Simulation summary

Within r²SCAN, a neutral F vacancy (V(F)) (site 2 of 3) in ordered Mg0.25Zn0.75F2 (space group Immm, orthorhombic) (36-atom supercell, elemental reference states) (remark: doubtful: a missing or small moment may come from starting with too little spin, or none) is found to have a defect formation energy of 6.02 eV.
A neutral Mg vacancy in MgZn3S4 (space group P3m1) (32-atom cell, from the pure elements) was studied in r²SCAN (remark: doubtful: it includes the strain energy of another functional's geometry), where its defect formation energy equals 6.01 eV.
A neutral P vacancy (next to 4 Ga) in AlGa2P3 (space group I-4m2) (30-atom cell, from the pure elements) was studied in SevenNet-0 (machine-learned potential), where its defect formation energy equals 2.55 eV.
A neutral Si vacancy (site 2 of 4) in Si4CGe3 (space group R3m) (32-atom cell, from the pure elements) was studied in SevenNet-l3i5 (machine-learned potential), where its defect formation energy equals 1.60 eV.
A neutral O vacancy (V(O)) (next to 2 Al) in Bi2CoAlO6 (space group Pmm2, orthorhombic) (30-atom supercell, elemental reference states) was studied in rev-vdW-DF2 (remark: not the ground state), where its defect formation energy equals 2.76 eV.
Within PBEsol, a neutral Mo vacancy (V(Mo)) in ordered W0.5Mo0.5O3 (space group P4mm, tetragonal) (32-atom supercell, elemental reference states) is found to have a defect formation energy of 16.63 eV.
Within PET-OMAD-S (machine-learned potential), a neutral In vacancy (V(In)) in Ag6ZnIn (space group P4/mmm, tetragonal) (32-atom supercell, elemental reference states) is found to have a defect formation energy of 1.12 eV.
Within PET-OMat-S (machine-learned potential), a neutral Ga antisite on the N site (Ga(N)) in wurtzite gallium(III) nitride (+0.75% biaxial (0001) strain, 36-atom supercell, N-rich conditions) is found to have a defect formation energy of 7.42 eV.
Within optB88-vdW, a neutral S vacancy (site 1 of 3) in NbSnS3Se (space group P3m1) (24-atom cell, from the pure elements) (remark: doubtful: it includes the strain energy of another functional's geometry) is found to have a defect formation energy of 1.34 eV.
A neutral Bi-on-Sn antisite in SnBiSbTe4 (space group R3m) (28-atom cell, from the pure elements) was studied in PET-OMat-S (machine-learned potential) (remark: doubtful: it includes the strain energy of another functional's geometry), where its defect formation energy equals 0.52 eV.
A neutral N interstitial in TaAs (space group P-6m2) (36-atom cell, As-rich) was studied in PBEsol, where its defect formation energy equals 0.34 eV.
A neutral native S interstitial (S(i)) in Sb6SSe4Te4 (space group Cm, monoclinic) (30-atom supercell, elemental reference states) was studied in LDA (remark: doubtful: it includes the strain energy of another functional's geometry), where its defect formation energy equals 0.81 eV.